Simulation summary

Formula & Space group & System & Functional & Remark & Result \\
\hline
Zr2Pd2Ag2InAl & P-4m2 & - & MACE-MPA-0 (machine-learned potential) & without LO-TO splitting & highest Γ-point phonon frequency 229 cm-1 \\
LaCu2InO4 & P-3m1 & -1.5% biaxial strain in the (0001) plane & HSE06 & without LO-TO splitting & highest Γ-point phonon frequency 712 cm-1 \\
Ba2Ca2P2O & I4/mmm & on the lattice of Ba2Sr2P2O & r2SCAN & - & calculated bandgap energy 1.05 eV \\
MoPt2-type VPt2 & Immm & -1.5% biaxial strain in the (010) plane & HSE06 & - & calculated bandgap energy 0.00 eV \\
SnGeSi2O8 & P2/m & - & PBEsol & - & bulk modulus B 251 GPa \\
orthorhombic intermetallic TiRuAgPt & Pmmm, orthorhombic & - & AM05 & - & N(E) within ~0.2 eV of E$_F$ 0.875 states/eV per atom; mean magnitude of the group velocity on the Fermi surface 2.837 10⁵ m/s \\
BaNiO3 & P63mc & - & r2SCAN & doubtful & ΔH$_f$ -1.96 eV/atom \\
tetragonal Li$_2$MgZnAs$_2$ (lithium magnesium zinc arsenide) & P$\bar{4}$m2, tetragonal & - & PBEsol & doubtful & mean electronic dielectric constant ε$_∞$ 11.26; static refractive index n(0) averaged over directions 3.356 \\
orthorhombic LuAl$_2$N$_3$ (lutetium aluminum nitride) & Imm2, orthorhombic & - & r2SCAN & - & ΔH$_f$ -1.56 eV/atom \\
tetragonal GaBAs$_2$ & P$\bar{4}$m2, tetragonal & at 6 GPa & r2SCAN & - & lattice parameter a 3.592 Å; lattice constant c 5.277 Å; D$_{calc}$ 5.619 g/cc; mean nearest-neighbour (NN) spacing 2.177 Å; minimum first-shell coordination distance d$_{min}$ of B 2.119 Å; distance from B to its farthest first-shell neighbor 2.119 Å \\
monoclinic intermetallic FeCo$_2$In$_3$Ga & C2/m, monoclinic & - & HISS & doubtful & V/N 18.3 Å³/atom \\
orthorhombic intermetallic RuCu$_2$ & Cmcm, orthorhombic & - & r2SCAN & - & lattice parameter a 7.971 Å; b lattice parameter 4.432 Å; lattice constant c 4.215 Å; D$_{calc}$ 10.18 g/cc; mean nearest-neighbour (NN) spacing 2.477 Å \\